{"compound": "Sr4Ni3O10", "space_group": "I4/mmm", "method": "r2SCAN meta-GGA", "largest atomic moment [μB]": 0.61, "magnetisation [T]": 0.00, "size of the spin polarisation at Fermi level [%]": 100, "lead of parallel spins over the best other order [meV per magnetic atom]": 18}